According to PBEsol+DMFT, the (010) surface of Nb2CoSi2 (C2/m) (3.7 Å film) has a largest lasting moment of a d shell in the paramagnet of 0.265 μB, a largest instantaneous moment of a d shell of 1.774 μB and a mass enhancement of the quasiparticles of 1.249. According to HSE06, a film, in (11-20) orientation, of FrLuS2 (about 8 Å thick (on the ordered crystal's own axes)) has a computed smallest direct gap of 3.170 eV. At the r2SCAN+SOC level, PdPt9Al6 (Cm, No. 8) (middle pair) (remark: doubtful: it includes the strain energy of another functional's geometry) shows an interaction energy of the pair (negative for attraction) of 0.005 eV. At the PET-OMat-S+D3(BJ) (machine-learned potential) level, a Cu_i⁰ center in InAl4As4Sb (R3m, No. 160) (40-atom cell, from the pure elements) shows a formation energy of 1.31 eV. At the r²SCAN level, the (110) surface of LaScZn2 (P4/mmm) (9.7 Å film) shows a surface energy of 1.04 J/m². According to HISS, the (001) surface of BaHfSe3 (Cmcm) (10.4 Å film) has a computed band gap of 2.24 eV. According to r²SCAN, AlBiO4 (Cmmm, No. 65) has a lattice constant a of 6.471 Å, a lattice constant b of 6.556 Å, a lattice constant c of 3.164 Å, a density of 7.421 g/cm³, a mean distance to the nearest neighbour of 1.943 Å and a mean distance from Al to its 6 nearest neighbours of 1.938 Å. At the r²SCAN level, the (010) surface of Y3Sc2AlN6 (C2/m) (4.9 Å film) (remark: doubtful) shows a work function of 2.75 eV. According to HSE06, Mn substituting for Al in Ti2AlC MAX phase (P63/mmc) (25% Mn) has a density of states within about 0.4 eV of the Fermi level of 0.313 states/eV per atom, a spin polarisation near the Fermi level of 9.73 %, a net spin moment of the cell of 3.247 μB and a largest spin moment on one atom of 4.217 μB. At the r²SCAN level, a Va_N⁰ center (site 4 of 8) in In6GaAlN8 (Cm, No. 8) (32-atom cell, from the pure elements) shows a formation energy of 2.42 eV. At the PBEsol level, the (010) surface of ZnAl3 (C2/m) (4.2 Å film) shows a mean distance to the nearest neighbour of 2.756 Å, a distance between the film's outermost nuclei of 2.821 Å and a shortest distance between two atoms of 2.648 Å. At the PBEsol level, Hf3Rh2PdGaAl2 (Amm2) shows a density of states within about 0.2 eV of the Fermi level of 0.483 states/eV per atom. According to r²SCAN, a neutral Rb-on-K antisite in RbK2Bi (Fm-3m) (32-atom cell) has a computed widest gap near the Fermi level of 0.774 eV and a computed gap between filled and empty levels of 0.774 eV. At the rVV10 level, a two-dimensional (2D) nanosheet of ZrSn2PtSe8 (C2, No. 5) (2 layers) shows an electron effective mass of 0.65 electron masses. At the LDA level, a neutral H interstitial in ZrCuGaGe (P4/nmm) (32-atom cell) shows a density of states within about 0.4 eV of the Fermi level of 0.450 states/eV per atom. According to r²SCAN, Pt substituting for Ru in BaRuIn3 (R-3m) (1 in 7) has a lattice constant a of 7.342 Å, a lattice constant c of 8.989 Å, a mean distance from the doped site to its 6 nearest neighbours of 2.626 Å and a change in volume per atom of 0.303 %.